Simulation summary

| compound | symmetry | case | experiment | theory | remark | result |
|---|---|---|---|---|---|---|
| GaAlN2 | Pmn21 | Si substituting for Ga, 1 in 8 | - | DFT (PBEsol) | - | lattice parameter a 3.144 angstrom; unit-cell edge length b 5.433 angstrom; length of lattice vector c 5.109 angstrom; ⟨d⟩ from the doped site to its 4 NNs 1.784 angstrom; volumetric strain based on volume per atom -0.012 % |
| Sn$_3$PbGe$_4$Si$_4$ | P1 | - | - | DFT (PBEsol) | - | N(E) within ~0.4 eV of E$_F$ 0.177 states/eV per atom; ΔH$_{mix}$ relative to SnGeSi (Ima2) and PbGeSi (Ima2) 10.41 meV per atom |
| LiP5 | Pna21 | (100) surface, 15.8 Å film | - | DFT (PBEsol) | doubtful: the cells may differ in a second way, such as a distortion that only some of them made, so their differences needn't come from the stated change | electron affinity 3.84 eV |
| rhombohedral antimony | - | - | Sb (amorphous): band gap = 0.1 eV | PBE+D3(BJ) | - | theoretical band-gap energy 0.00 eV |